Compound & System & Theory & Remark & Result \\
\hline
gaseous GeCp(OH) & name: (cyclopentadienyl)(hydroxo)germanium & CCSD(T)//ωB97X-D3(BJ) & not checked against measurements & IE_v 8.84 eV; adiabatic IP (cation undergoes rearrangement) 8.33 eV; AEA with rearrangement upon electron attachment 0.33 eV; vertical detachment energy of the isomerized anion 0.89 eV \\
loss of H⁻ from InHI$_{2}$ on gas-phase electron attachment to leave neutral InI$_{2}$ & - & PBE0-D3(BJ)//ωB97X-D3(BJ) & not checked against measurements & thermochemical threshold E$_{th}$(0 K) 1.96 eV \\
anatase TiO$_{2}$ co-doped with 1 Be on Ti and 2 F on O sites per 8 formula units & most stable of the configurations tested, unstressed, P1 space group, axes in the ideal anatase setting with a ≤ b & PBEsol & not checked against measurements & unit-cell edge length a 3.737 Å; b 3.820 Å; length of lattice vector c 9.492 Å; V/f.u. 33.87 Å3; largest cell-angle deviation Δθ$_{max}$ from 90° 0.7 deg \\
amorphous InGaZnO4 of low density (5.53 g/cm³) & In atom (neighbours O at 2.05, 2.09, 2.13, 2.16 and 2.26 Å; nearest metal Ga at 3.25 Å; 4.47 Å from the defect) at an O vacancy (charge +1; the missing O was bonded to 2 In and 1 Ga; nearest metals Ga at 1.9 Å, In at 1.9 Å, In at 2.5 Å, Zn at 3.2 Å and In at 3.5 Å) & r²SCAN & a learned potential made the glass; this form is never the stable one in HSE06 & s-projected atomic spin population (PAW sphere) 0.003 electrons; p-electron spin moment of the atom within its PAW sphere 0.002 electrons; d contribution to the atomic spin moment inside the PAW sphere 0.001 electrons \\